At the HSE06 level, Ru replacing Hf (Ru_Hf) in monoclinic hafnia (charge -1, spin 1/2, about C1 symmetry, nucleus: Hf with 7 O at 2.04 to 2.24 Å, 3.15 Å from the atom with the most spin) (remark: hardly checked against measurements for such a metal; the isotropic part lacks core polarization) shows a ¹⁷⁷Hf principal hyperfine coupling constant (smallest in magnitude) of 16.5 MHz, a hafnium-177 hyperfine interaction tensor eigenvalue with the middle absolute value of 17.2 MHz and a ¹⁷⁷Hf HFC principal value Aii (greatest in magnitude) of 18.4 MHz.